a mean-field microkinetic model on r2SCAN+rVV10//rev-vdW-DF2 (worse than guessing on published processes) gives thermal ALD of Mo5Si3 on Si-terminated Mo5Si3(110) from MoBr4, then SiCl4, then H2 (doses: 10 Pa for 2 s then 100 Pa for 10 s then 100 Pa for 10 s, with 5 s purges) (remark: this model missed its lab check; growth from the precursor alone may be false; some by-products' volatility is assumed; no growth of Mo5Si3; that may be false, as this functional puts deposition too far uphill) a net Mo growth per cycle (200 °C) of 0.00 atoms/nm², a net Si growth per cycle (200 °C) of 0.00 atoms/nm², a net Mo growth per cycle (300 °C) of 0.00 atoms/nm² and a net Si growth per cycle (300 °C) of 0.00 atoms/nm².

HSE06 ΔSCF on r2SCAN+rVV10 geometries predicts that a B atom (in BCl2; bonded to 2 Cl, and to N of the surface) of reacted BCl3 (split into BCl2 (on N) and Cl (on Si)) on pristine β-Si3N4(10-10) (areal coverage of 0.76 per square nanometer) (remark: its lab check passed, but had no case like this; other products may be lower; less sure, as electrons probably drifted into a level that the hole pulls down) has a core-level B 1s binding energy (from the vacuum level of the adsorbate-free surface, calibrated to one measured line) of 197.82 eV.

r2SCAN meta-GGA predicts that Ag(i) in α-aluminium oxide in R-3c (net magnetization 1 μB (q = 0), 0 μB (q = -1), metastable geometry for q = 0) (remark: one charge is never the lowest (negative U); such values missed their lab check) has a relaxation energy (charge 0, from the geometry of charge -1) of 1.80 eV and a relaxation energy (charge -1, from the geometry of charge 0) of 1.58 eV.

ωB97M-V//ωB97X-D3(BJ) predicts that Cu(iPr-amd) + NH2 → Cu(CH3CH(CH3)NC(CH3)NC(CH3)CH3) + NH3 in the gas phase (iPr-amd: N,N'-diisopropylacetamidinate) has a Eckart tunneling factor at the highest transition state (100 °C) of 1, a Eckart tunneling factor at the highest transition state (200 °C) of 1, a Eckart tunneling factor at the highest transition state (300 °C) of 1 and a Eckart tunneling factor at the highest transition state (400 °C) of 1.

r2SCAN+rVV10 gives the reaction InMe3 → InMe2* + Me* (dissociative adsorption) on uncovered Pt(111) surface (surface supercell of 1.07 nm²) (remark: this method missed its lab check on barriers; no saddle was found) an activation barrier (from the start of the path) of 0.00 eV.

optB88-vdW//rev-vdW-DF2 predicts that Ru(acac)2(CO)2(ads) → Ru(CH3C(O)CHC(CH2)O)(acac)(CO)2(ads) + H(ads) on O-precovered Ru(0001) (5.0 O/nm²) (1.59 nm² cell, acac: acetylacetonate) (remark: the same calculation in rev-vdW-DF2 missed its lab check on clean surfaces' barriers; any barrier to entering the layer is left out) has an energy of the transition state relative to the gas-phase reactant of -2.35 eV.

r2SCAN on HSE06 geometries predicts that the V(O)–Sr(La) pair in hexagonal lanthanum(III) oxide in P-3m1 (0 charge state, spin-1/2, at the O site with 6 La neighbors at an average distance of 2.73 Å, near-Cs symmetry) has a net spin on all the La atoms of 0.65 electrons, a net spin on all the O atoms of 0.25 electrons and a net spin on all the Sr atoms of 0.11 electrons.

DLPNO-CCSD(T)/CBS//B3LYP-D4 plus ωB97M-V/SMD solvation with no outer waters and a literature proton hydration energy gives the acid-base equilibrium Pb(C5H7O2)(H2O)3⁺ = Pb(C5H7O2)(OH)⁰ + 2 H2O + H⁺ in aqueous medium (ligand, in any protonation state: acetylacetonate) (remark: the same calculation in ωB97M-V/SMD missed its lab check; the method's mean absolute error on like measurements is 4.4 log units) a pKa at 25 °C of 6.5.